DFT results

WC run on monoclinic Na2 O1 P2 Pt2 S7 [Cm] (remark: doubtful: the cell and its end members may not have kept one structure) finished: energy of mixing from NaPtPS4 and NaPtPO4 in the I4/mcm structure = 12.78 meV/atom